Computed values

rhombohedral Sn₂Cd₂SSeTe₂ (#160)
functional: PET-OMat-S (machine-learned potential)
ΔE_f: -0.35 eV per atom